Formula  Case  Theory  Remark  C_Q (e²qQ/h) of ¹⁷O [MHz]
InGaZnO4 in the amorphous state  O atom (bonded to 1 In, 1 Ga and 1 Zn; 2.46 Å from the defect) at interstitial H (charge -1; as H on metal; nearest metals Ga at 1.5 Å, Zn at 2.3 Å, Ga at 2.5 Å, Ga at 2.9 Å and Zn at 3.0 Å)  LAK on r²SCAN geometries  such values missed their lab check; a learned potential made the glass; the structure isn't a minimum in HSE06; usually not the lowest form at this charge  4.82